Computed values

With r2SCAN+rVV10, we obtain for SiMe3(NMe2) adsorbed on α-cristobalite SiO2(101) with 4.9 Si-H per nm² (coverage 0.61 per nm², intact) a net charge of the adsorbed species by Bader partitioning of 0.01 e and a vacuum level shift upon adsorption of -0.07 eV.
With r2SCAN, we obtain for an In atom (bonded to 5 O; 3.23 Å from the defect) at two interstitial H from a split H2 (charge 0; as one H on metal and a hydroxyl; the metals nearest to either H are Zn at 1.7 Å, Zn at 1.7 Å, Zn at 2.3 Å, Ga at 2.4 Å and Ga at 2.6 Å) in low-density amorphous InGaZnO4 (5.53 g/cm³) (remark: such values missed their lab check, which had only other elements; a learned potential made the glass) a ¹¹⁵In NQCC (C_Q) of -183 MHz and an EFG asymmetry parameter η of 0.52.
With r2SCAN+rVV10, we obtain for a single Cu adatom at a close-packed step of V(110) (remark: this method missed its lab check on barriers) a barrier to adatom hopping along the ascending step edge, on the lower terrace side of 0.242 eV.
With HSE06-D3(BJ)//r2SCAN+rVV10 with a ωB97M-V cluster correction, we obtain for the etch step (*Ge)GeH2(OH) + HF(g) → *GeH + GeH2F(OH)(g) (HF breaking the last Ge-Ge back bond) on Ge(111), with one H on each top Ge atom (1.25 nm² cell) (remark: r2SCAN+rVV10 missed its lab check on barriers) a ΔE‡ relative to the adsorbed reactants of 2.19 eV, an ETS (relative to separated reactants) of 1.70 eV and a backward barrier from the surface-bound products of 2.00 eV.
With r2SCAN+rVV10, we obtain for one N2 molecule in amorphous MgAl2O4 (at one cell's lowest site, centred 2.23 Å from the nearest atom of the undisturbed glass, closest contact N to O 2.39 Å) (remark: not checked against measurements; a learned potential made the glass; bonds of the glass change) an energy of solution from the gas phase (negative if energetically favourable) of 1.85 eV and a ZPE correction to the solution energy of 0.08 eV.
With harmonic transition-state theory on r2SCAN+rVV10//rev-vdW-DF2, we obtain for H2* → 2 H* on silicon-terminated CoSi2(111) precovered with 9.9 chlorine atoms per square nanometre (1.12 nm² cell) (remark: the same calculation in rev-vdW-DF2 missed its lab check on clean surfaces' barriers; the layer has a lower arrangement that the search missed; the barrier may be too high, as the path starts above the reactants' lowest state; the surface itself rearranges; counts from the reactant's rearranged layer; the top may be too high, as its layer is in a higher form than the reactant's; may include a further rebuilding of the surface; DFT didn't follow the whole path) a log10 of the reactive sticking coefficient at 300 °C, neglecting site blocking by the layer of -15.2.
Calculations on a Zn atom (in C2H5Zn; bonded to C, and to 3 Ru of the surface) of reacted ZnEt2 (split into C2H5Zn (on Ru) and C2H5 (on Ru)) on O(2×2)/Ru(0001) surface with hcp-site O at 1/4 ML coverage (coverage 0.57 per nm²) with r2SCAN ΔSCF on r2SCAN+rVV10 geometries (remark: its lab check passed, but had no case like this; its calibration, in a metal, may not carry over; other products may be lower) yield a binding energy of the Zn 2p3/2 photoemission line (zero at the Fermi level, calibrated using one measured line) of 1021.15 eV.
Calculations on an F atom (in C2F3O2; bonded to C; one of 3 alike) of the adsorbed product of the step OH* + CF3COOH → O2CCF3* + H2O on hydroxylated rutile SnO2(110) with terminal OH groups at 4.7 per nm² and bridging OH groups at 4.7 per nm² (coverage 0.78 per nm²) with r2SCAN ΔSCF on r2SCAN+rVV10 geometries (remark: its lab check passed, but had no case like this; the product may have lower forms) yield an EB(F 1s) (adsorbate-free surface E_vac = 0, calibrated to one experimental line) of 693.05 eV.